Calculated properties

When monoclinic CuTcO$_{4}$Br [C2/m] is calculated with r2SCAN+U, the field gradient Vzz (Cu) is 6.29 ×10²¹ V/m², the field gradient's asymmetry (Cu) is 0.40, the quadrupole coupling size (Cu) is 33.5 MHz, the highest NQR line (Cu) is 17.2 MHz, the field gradient Vzz (Tc) is 3.28 ×10²¹ V/m² and the field gradient's asymmetry (Tc) is 0.62. We ran r2SCAN meta-GGA on tetragonal La$_{2}$AgGa$_{7}$ [P4mm] and found that its field gradient Vzz (Ag) is -1.24 ×10²¹ V/m² and its field gradient's asymmetry (Ag) is 0.00. When C8H18N2O4 [C2/m] is calculated with r2SCAN+rVV10, the field gradient Vzz (N) is -3.80 ×10²¹ V/m², the field gradient's asymmetry (N) is 0.88, the quadrupole coupling size (N) is 1.88 MHz and the highest NQR line (N) is 1.82 MHz. We ran r2SCAN meta-GGA on tetragonal LuAg$_{4}$ [I4/m] and found that its field gradient Vzz (Lu) is -6.58 ×10²¹ V/m², its field gradient's asymmetry (Lu) is 0.00, its quadrupole coupling size (Lu) is 556 MHz, its highest NQR line (Lu) is 119 MHz, its field gradient Vzz (Ag) is -4.59 ×10²¹ V/m² and its field gradient's asymmetry (Ag) is 0.50. We ran r2SCAN meta-GGA on rhombohedral SrNi$_{2}$Pt [R$\bar{3}$m] and found that its field gradient Vzz (Sr) is -8.38 ×10²¹ V/m², its field gradient's asymmetry (Sr) is 0.00, its quadrupole coupling size (Sr) is 61.8 MHz, its highest NQR line (Sr) is 10.3 MHz, its field gradient Vzz (Ni) is -3.58 ×10²¹ V/m² and its field gradient's asymmetry (Ni) is 0.00. When orthorhombic TlSrInF$_{6}$ [Imma] is calculated with r2SCAN meta-GGA, the field gradient Vzz (Tl) is 4.78 ×10²¹ V/m², the field gradient's asymmetry (Tl) is 0.10, the field gradient Vzz (Sr) is -7.33 ×10²¹ V/m², the field gradient's asymmetry (Sr) is 0.99, the quadrupole coupling size (Sr) is 54.1 MHz and the highest NQR line (Sr) is 8.26 MHz. We ran r2SCAN+rVV10 on Ag2CdSnSe3S [Cm] and found that its field gradient Vzz (Ag) is -4.45 ×10²¹ V/m², its field gradient's asymmetry (Ag) is 0.38, its field gradient Vzz (Cd) is 3.53 ×10²¹ V/m², its field gradient's asymmetry (Cd) is 0.38, its field gradient Vzz (Sn) is -0.66 ×10²¹ V/m² and its field gradient's asymmetry (Sn) is 0.68. When orthorhombic Cs$_{2}$NaInBi$_{2}$ [Ibam] is calculated with r2SCAN+rVV10, the field gradient Vzz (Bi) is -51.8 ×10²¹ V/m², the field gradient's asymmetry (Bi) is 0.01, the quadrupole coupling size (Bi) is 529 MHz and the highest NQR line (Bi) is 88.1 MHz. We ran r2SCAN meta-GGA on orthorhombic K$_{5}$NbO$_{4}$Cl$_{2}$ [Amm2] and found that its field gradient Vzz (Nb) is -2.96 ×10²¹ V/m², its field gradient's asymmetry (Nb) is 0.38, its quadrupole coupling size (Nb) is 22.9 MHz, its highest NQR line (Nb) is 3.77 MHz, its field gradient Vzz (Cl) is -3.11 ×10²¹ V/m² and its field gradient's asymmetry (Cl) is 0.44. When trigonal K$_{3}$LiCd$_{2}$H$_{8}$ [P$\bar{3}$m1] is calculated with r2SCAN meta-GGA, the field gradient Vzz (Li) is -0.033 ×10²¹ V/m², the field gradient's asymmetry (Li) is 0.00, the quadrupole coupling size (Li) is 0.032 MHz, the highest NQR line (Li) is 0.016 MHz, the field gradient Vzz (Cd) is -9.12 ×10²¹ V/m² and the field gradient's asymmetry (Cd) is 0.00. When orthorhombic Ga$_{2}$Te$_{2}$S [Imm2] is calculated with r2SCAN+rVV10, the field gradient Vzz (Ga) is -5.76 ×10²¹ V/m², the field gradient's asymmetry (Ga) is 0.01, the quadrupole coupling size (Ga) is 23.8 MHz, the highest NQR line (Ga) is 11.9 MHz, the field gradient Vzz (Te) is -26.9 ×10²¹ V/m² and the field gradient's asymmetry (Te) is 0.21. When tetragonal Lu$_{2}$Au$_{2}$Sn [P4$_{2}$/mnm] is calculated with r2SCAN meta-GGA, the field gradient Vzz (Sn) is 4.65 ×10²¹ V/m² and the field gradient's asymmetry (Sn) is 0.00. When rhombohedral Ca$_{2}$Ni$_{6}$AlSi [R$\bar{3}$] is calculated with r2SCAN meta-GGA, the field gradient Vzz (Si) is 4.76 ×10²¹ V/m² and the field gradient's asymmetry (Si) is 0.00. We ran r2SCAN+rVV10 on orthorhombic Ta$_{3}$WSe$_{2}$S$_{6}$ [Imm2] and found that its field gradient Vzz (W) is -15.8 ×10²¹ V/m², its field gradient's asymmetry (W) is 0.18, its field gradient Vzz (Se) is -4.87 ×10²¹ V/m² and its field gradient's asymmetry (Se) is 0.38. When orthorhombic FePd$_{3}$Cu$_{2}$ [Cmmm] is calculated with r2SCAN meta-GGA, the field gradient Vzz (Fe) is 1.87 ×10²¹ V/m² and the field gradient's asymmetry (Fe) is 0.03. When monoclinic MnGaTeO$_{6}$ [C2/c] is calculated with r2SCAN+U, the field gradient Vzz (Mn) is -4.36 ×10²¹ V/m², the field gradient's asymmetry (Mn) is 0.52, the quadrupole coupling size (Mn) is 34.8 MHz, the highest NQR line (Mn) is 9.97 MHz, the field gradient Vzz (Ga) is -6.92 ×10²¹ V/m² and the field gradient's asymmetry (Ga) is 0.45. We ran r2SCAN meta-GGA on hexagonal Y$_{3}$Zr$_{4}$ [P6$_{3}$/m] and found that its field gradient Vzz (Y) is 5.11 ×10²¹ V/m² and its field gradient's asymmetry (Y) is 0.74. When Y2CuGa2Ge [P-6m2] is calculated with r2SCAN meta-GGA, the field gradient Vzz (Y) is 0.49 ×10²¹ V/m², the field gradient's asymmetry (Y) is 0.00, the field gradient Vzz (Cu) is 4.39 ×10²¹ V/m², the field gradient's asymmetry (Cu) is 0.00, the quadrupole coupling size (Cu) is 23.3 MHz and the highest NQR line (Cu) is 11.7 MHz. We ran r2SCAN meta-GGA on orthorhombic La$_{2}$Bi$_{2}$Ti$_{3}$O$_{12}$ [Fmm2] and found that its field gradient Vzz (La) is 1.93 ×10²¹ V/m², its field gradient's asymmetry (La) is 0.15, its quadrupole coupling size (La) is 9.63 MHz, its highest NQR line (La) is 2.06 MHz, its field gradient Vzz (Bi) is -45.1 ×10²¹ V/m² and its field gradient's asymmetry (Bi) is 0.18. We ran r2SCAN meta-GGA on Ca3Pd2Zn2P4 [P-3m1] and found that its field gradient Vzz (Zn) is 0.87 ×10²¹ V/m², its field gradient's asymmetry (Zn) is 0.00, its quadrupole coupling size (Zn) is 2.58 MHz and its highest NQR line (Zn) is 0.773 MHz. We ran r2SCAN meta-GGA on AlTa4Se8 [F-43m] and found that its field gradient Vzz (Al) is 0.00 ×10²¹ V/m², its field gradient Vzz (Ta) is 3.59 ×10²¹ V/m², its field gradient's asymmetry (Ta) is 0.00, its quadrupole coupling size (Ta) is 275 MHz and its highest NQR line (Ta) is 59.0 MHz. When tetragonal CaCo$_{2}$GeP [I4mm] is calculated with r2SCAN meta-GGA, the field gradient Vzz (Ca) is -1.25 ×10²¹ V/m², the field gradient's asymmetry (Ca) is 0.22, the quadrupole coupling size (Ca) is 1.23 MHz, the highest NQR line (Ca) is 0.262 MHz, the field gradient Vzz (Co) is -2.37 ×10²¹ V/m² and the field gradient's asymmetry (Co) is 0.46. When SrIr5Zn7 [Imm2] is calculated with r2SCAN meta-GGA, the field gradient Vzz (Sr) is 3.14 ×10²¹ V/m², the field gradient's asymmetry (Sr) is 0.24, the quadrupole coupling size (Sr) is 23.2 MHz and the highest NQR line (Sr) is 3.84 MHz. We ran r2SCAN meta-GGA on Sc4C2Se [Cmcm] and found that its field gradient Vzz (C) is 0.40 ×10²¹ V/m², its field gradient's asymmetry (C) is 0.09, its field gradient Vzz (Se) is -8.12 ×10²¹ V/m² and its field gradient's asymmetry (Se) is 0.24. When monoclinic SrB$_{2}$Se$_{4}$ [P2$_{1}$/c] is calculated with r2SCAN meta-GGA, the field gradient Vzz (Sr) is -2.75 ×10²¹ V/m², the field gradient's asymmetry (Sr) is 0.18, the quadrupole coupling size (Sr) is 20.3 MHz and the highest NQR line (Sr) is 3.37 MHz. When monoclinic Bi$_{2}$Te$_{2}$O$_{7}$ [C2/m] is calculated with r2SCAN meta-GGA, the field gradient Vzz (Bi) is -58.1 ×10²¹ V/m², the field gradient's asymmetry (Bi) is 0.42, the quadrupole coupling size (Bi) is 593 MHz, the highest NQR line (Bi) is 97.4 MHz, the field gradient Vzz (Te) is -50.5 ×10²¹ V/m² and the field gradient's asymmetry (Te) is 0.47. When Ba3AgN [P63/mmc] is calculated with r2SCAN+rVV10, the field gradient Vzz (Ba) is 9.91 ×10²¹ V/m², the field gradient's asymmetry (Ba) is 0.29, the quadrupole coupling size (Ba) is 56.6 MHz, the highest NQR line (Ba) is 28.7 MHz, the field gradient Vzz (Ag) is 5.74 ×10²¹ V/m² and the field gradient's asymmetry (Ag) is 0.00. When cubic Ba$_{2}$GaUO$_{6}$ [Fm$\bar{3}$m] is calculated with r2SCAN+U, the field gradient Vzz (Ba) is 0.00 ×10²¹ V/m², the field gradient Vzz (Ga) is 0.008 ×10²¹ V/m², the field gradient's asymmetry (Ga) is 0.00, the quadrupole coupling size (Ga) is 0.032 MHz, the highest NQR line (Ga) is 0.016 MHz and the field gradient Vzz (O) is 3.41 ×10²¹ V/m². We ran r2SCAN meta-GGA on RbGe3TaO9 [P-6c2] and found that its field gradient Vzz (Rb) is 4.51 ×10²¹ V/m², its field gradient's asymmetry (Rb) is 0.00, its quadrupole coupling size (Rb) is 14.6 MHz, its highest NQR line (Rb) is 7.28 MHz, its field gradient Vzz (Ge) is 5.15 ×10²¹ V/m² and its field gradient's asymmetry (Ge) is 0.36. We ran r2SCAN meta-GGA on La3Ga5GeO14 [P321] and found that its field gradient Vzz (La) is 12.7 ×10²¹ V/m², its field gradient's asymmetry (La) is 0.92, its quadrupole coupling size (La) is 63.3 MHz, its highest NQR line (La) is 12.3 MHz, its field gradient Vzz (Ge) is -2.33 ×10²¹ V/m² and its field gradient's asymmetry (Ge) is 0.00. We ran r2SCAN meta-GGA on tetragonal Na$_{2}$SrPaF$_{8}$ [I$\bar{4}$m2] and found that its field gradient Vzz (Sr) is -1.38 ×10²¹ V/m², its field gradient's asymmetry (Sr) is 0.00, its quadrupole coupling size (Sr) is 10.2 MHz, its highest NQR line (Sr) is 1.70 MHz, its field gradient Vzz (F) is 2.66 ×10²¹ V/m² and its field gradient's asymmetry (F) is 0.28. We ran r2SCAN meta-GGA on Y5Zn2Te [I4/mcm] and found that its field gradient Vzz (Zn) is -4.88 ×10²¹ V/m², its field gradient's asymmetry (Zn) is 0.50, its quadrupole coupling size (Zn) is 14.4 MHz, its highest NQR line (Zn) is 4.13 MHz, its field gradient Vzz (Te) is -6.36 ×10²¹ V/m² and its field gradient's asymmetry (Te) is 0.00.